Calculated properties

DFT-LDA predicts that rhombohedral Mo1 Ta7 (R-3m, rhombohedral) (uniaxial strain ∥ [1-100]: +2.4%) has a DOS near E<sub>F</sub> (about ±0.2 eV) of 1.181 states/eV per atom.

r²SCAN gives Cu5SnSi (P4/mmm) (-3% uniaxial strain along [110]) a volume of 13.8 Å3/atom.

GGA-PBEsol gives triclinic Ag1 Al2 Cu1 Te4 (P1, triclinic) (+1% (001) biaxial strain) an E<sub>strain</sub> of 1.448 meV per atom and an average of the two in-plane principal stresses (tension taken as positive) of 0.834 GPa.

HISS gives orthorhombic Co6 Si5 Ta1 (Cmmm, orthorhombic) (under 6 GPa pressure) a DOS near E<sub>F</sub> (about ±0.4 eV) of 0.223 states/eV per atom.

GGA-PBEsol gives tetragonal Cu1 Pt8 (I4/mmm, tetragonal) a DOS near E<sub>F</sub> (about ±0.2 eV) of 1.288 states/eV per atom, a G<sub>VRH</sub> of 85.66 GPa, an isotropic Young's modulus in the Voigt–Reuss–Hill (VRH) scheme of 232.9 GPa, a second-order elastic constant C<sub>11</sub> of 401.7 GPa, a second-order elastic constant C<sub>12</sub> of 192.3 GPa and a second-order elastic constant C<sub>13</sub> of 235.7 GPa.

HSE predicts that rhombohedral Cd6 S5 Te1 (R3, rhombohedral) (under 3 GPa pressure) has a calculated E<sub>g</sub> of 2.03 eV.

rVV10 gives monoclinic C<sub>10</sub>H<sub>24</sub>P<sub>2</sub>O<sub>4</sub> (C2/m, monoclinic) (uniaxial strain ∥ [001]: -1%) an a-axis length of 12.44 angstrom, a b of 8.657 angstrom, a c-axis length of 7.922 angstrom, a crystal density of 1.207 g/cm³, a mean nearest-neighbour distance of 1.213 angstrom and a minimum distance from O to its nearest neighbors of 1.269 angstrom.

GGA-PBEsol gives cubic Fe3 In1 (Pm-3n, cubic) a DOS near E<sub>F</sub> (about ±0.2 eV) of 0.570 states/eV per atom, a spin polarization near the Fermi level of -24.85 % and a max. atomic spin moment m<sub>s</sub> of 2.403 Bohr magnetons.

HSE gives monoclinic Ru2 Sc3 Zn4 (C2/m, monoclinic) a ΔH<sub>f</sub> of -0.39 eV/atom.

HLE17 gives trigonal In2 N1 Sb1 (P3m1, trigonal) a DOS near E<sub>F</sub> (about ±0.2 eV) of 0.392 states/eV per atom.

DD-r²SCANH gives KMgIrCl6 (P312) an onset of the high-absorption region (α ≥ 10/μm) of 5.732 eV, a reflectance at 589 nm of 7.192 %, a refractive index at a wavelength of 589 nm of 1.733, an extinction coefficient κ (λ = 589 nm) of 0.000, a refractive index at a wavelength of 193 nm of 1.909 and an extinction coefficient κ (λ = 193 nm) of 0.002.

r²SCAN gives NbPdSi (Pnma) (+2.4% biaxial strain in the (010) plane) a volume of 15.3 Å3/atom.